Computed values

r2SCAN on HSE06 geometries gives Fe on Zr's site in monoclinic ZrO2 in P21/c (charge +1, spin 5/2, about C1 symmetry, nucleus: Zr with 7 O at 2.04 to 2.29 Å, 3.15 Å from the atom with the most spin) (remark: hardly checked against measurements for such a metal; the isotropic part is numerically unsure by about 3 MHz; the isotropic part lacks core polarization; in a test radical the isotropic part was over 25% off the all-electron value) an isotropic ⁹¹Zr hyperfine coupling a of -2.34 MHz.